Calculated properties

formula; system; theory; mag. moment on the H (atomic spheres, 2.25 fs) [Bohr magnetons]; mag. moment on the H (atomic spheres, 5.37 fs) [Bohr magnetons]; mag. moment on the H (atomic spheres, 10.31 fs) [Bohr magnetons]; mag. moment on the H (atomic spheres, 16.32 fs) [Bohr magnetons]
bare p(2×2) buckled-dimer (100) surface of germanium modified by adding 4.7 HF per square nanometer; recoil ejection of H from the surface, kick along the outward normal to the H atom, which has 1 H-Ge bond to the surface and lies 0.16 Å below the highest atom, 1.28 nm² cell at 0 K, one trajectory after a recoil of 3.387 eV; r2SCAN molecular dynamics; 0.00; 0.24; 0.34; 0.37